[PBE0@PBE] monoclinic GeSi2N4 (P2_1/m): calculated direct band gap = 6.126 eV
[HSE06@PBE] (11-20)-oriented trigonal ordered Mg0.75Zn0.25O surface (P3m1), d_slab = 6.6 Å: calculated direct band gap = 4.043 eV
[PBE+D3(BJ)] (110)-oriented tetragonal ordered Cd0.5Zn0.5Te surface (I-42d), d_slab = 11.1 Å: calculated direct band gap = 1.586 eV
[DFT (PBE)] silicon (Si): calculated direct band gap = 2.559 eV; vs experimental value: smallest direct gap = 3.5 eV (approximate value)